compound & symmetry & theory & result \\
\hline
monoclinic RbCuAl(PO4)2 & P21/c, no. 14 & r²SCAN+U & Rb 4p PDOS per atom integrated over occupied states 6.0; occupied Rb 4p band centre relative to the VBM -8.36 eV; Cu 3d PDOS per atom integrated over occupied states 9.2; occupied Cu 3d band centre relative to the VBM -3.07 eV; Al 3p PDOS per atom integrated over occupied states 0.7; occupied Al 3p band centre relative to the VBM -5.42 eV \\
orthorhombic Ga2GeSe4 & Cccm, no. 66 & r²SCAN & Se 4p PDOS per atom integrated over occupied states 4.4; occupied Se 4p band centre relative to the VBM -2.23 eV \\
orthorhombic MnNi3 & Pmmm, no. 47 & r²SCAN & Mn 3d PDOS per atom integrated over occupied states 5.7; E_F-referenced center of mass of the occupied Mn 3d partial DOS -2.50 eV; Ni 3d PDOS per atom integrated over occupied states 8.8; E_F-referenced center of mass of the occupied Ni 3d partial DOS -2.11 eV \\
monoclinic PtGeSe & P21/c, no. 14 & r²SCAN & Pt 5d PDOS per atom integrated over occupied states 8.8; E_F-referenced center of mass of the occupied Pt 5d partial DOS -4.17 eV; Ge 4s PDOS per atom integrated over occupied states 1.5; E_F-referenced center of mass of the occupied Ge 4s partial DOS -9.01 eV; Ge 4p PDOS per atom integrated over occupied states 2.5; E_F-referenced center of mass of the occupied Ge 4p partial DOS -4.07 eV \\
DyAgTe2 & P-421m & r²SCAN+rVV10 & Ag 4d PDOS per atom integrated over occupied states 9.9; occupied Ag 4d band centre relative to the VBM -4.12 eV; Dy 5d PDOS per atom integrated over occupied states 2.0; Te 5s PDOS per atom integrated over occupied states 1.7; occupied Te 5s band centre relative to the VBM -11.09 eV; Te 5p PDOS per atom integrated over occupied states 4.6 \\
monoclinic MnTaS4 & P2/m, no. 10 & r²SCAN+rVV10 & Mn 3d PDOS per atom integrated over occupied states 5.3; E_F-referenced center of mass of the occupied Mn 3d partial DOS -3.78 eV; Ta 5d PDOS per atom integrated over occupied states 3.6; S 3p PDOS per atom integrated over occupied states 4.5; E_F-referenced center of mass of the occupied S 3p partial DOS -3.59 eV \\
orthorhombic V5GaC2 & Immm, no. 71 & r²SCAN & C 2p PDOS per atom integrated over occupied states 3.4; E_F-referenced center of mass of the occupied C 2p partial DOS -4.39 eV \\
rhombohedral RbBa3BiO6 & R-3c, no. 167 & r²SCAN & Rb 4p PDOS per atom integrated over occupied states 5.9; occupied Rb 4p band centre relative to the VBM -9.32 eV; Ba 5p PDOS per atom integrated over occupied states 5.9; occupied Ba 5p band centre relative to the VBM -10.69 eV; Bi 6s PDOS per atom integrated over occupied states 1.0; occupied Bi 6s band centre relative to the VBM -8.01 eV \\
monoclinic Sc6Ge2SbS3 & C2/m, no. 12 & r²SCAN & Sc 3d PDOS per atom integrated over occupied states 1.8; E_F-referenced center of mass of the occupied Sc 3d partial DOS -2.79 eV; Ge 4s PDOS per atom integrated over occupied states 1.4; E_F-referenced center of mass of the occupied Ge 4s partial DOS -8.46 eV; Ge 4p PDOS per atom integrated over occupied states 3.4; E_F-referenced center of mass of the occupied Ge 4p partial DOS -1.98 eV \\
rhombohedral LaFe2Si & R-3m, no. 166 & r²SCAN & Si 3p PDOS per atom integrated over occupied states 3.2; E_F-referenced center of mass of the occupied Si 3p partial DOS -3.35 eV \\
monoclinic Ac6AsP5 & C2/m, no. 12 & r²SCAN+rVV10 & Ac 6d PDOS per atom integrated over occupied states 1.9; Ac 5f PDOS per atom integrated over occupied states 0.4; occupied Ac 5f band centre relative to the VBM -2.16 eV; As 4s PDOS per atom integrated over occupied states 1.5; occupied As 4s band centre relative to the VBM -9.17 eV; As 4p PDOS per atom integrated over occupied states 3.8 \\
Rb4PbU3O12 & Im-3m & r²SCAN & U 6d PDOS per atom integrated over occupied states 1.8; occupied U 6d band centre relative to the VBM -3.26 eV; U 5f PDOS per atom integrated over occupied states 2.5; occupied U 5f band centre relative to the VBM -2.11 eV; O 2p PDOS per atom integrated over occupied states 4.6; occupied O 2p band centre relative to the VBM -2.26 eV \\
K2Pu2ZrSe6 & C2/m & r²SCAN+rVV10 & K 3p PDOS per atom integrated over occupied states 6.0; occupied K 3p band centre relative to the VBM -14.33 eV; Pu 6d PDOS per atom integrated over occupied states 2.0; Pu 5f PDOS per atom integrated over occupied states 5.3; occupied Pu 5f band centre relative to the VBM -0.88 eV; Zr 4d PDOS per atom integrated over occupied states 2.6 \\
orthorhombic Ag4PoSe & Amm2, no. 38 & r²SCAN & Ag 4d PDOS per atom integrated over occupied states 9.9; E_F-referenced center of mass of the occupied Ag 4d partial DOS -4.31 eV; Po 6p PDOS per atom integrated over occupied states 4.7; E_F-referenced center of mass of the occupied Po 6p partial DOS -2.80 eV; Se 4p PDOS per atom integrated over occupied states 4.9; E_F-referenced center of mass of the occupied Se 4p partial DOS -3.45 eV \\
orthorhombic Sc5ZrIn6 & Immm, no. 71 & r²SCAN & Sc 3d PDOS per atom integrated over occupied states 1.9; E_F-referenced center of mass of the occupied Sc 3d partial DOS -1.47 eV; Zr 4d PDOS per atom integrated over occupied states 3.1; E_F-referenced center of mass of the occupied Zr 4d partial DOS -1.76 eV; In 5s PDOS per atom integrated over occupied states 1.1; E_F-referenced center of mass of the occupied In 5s partial DOS -6.00 eV \\
Co(BrO4)2·6H2O & P-3m1 & r²SCAN+rVV10 & O 2p PDOS per atom integrated over occupied states 4.8; occupied O 2p band centre relative to the VBM -5.15 eV \\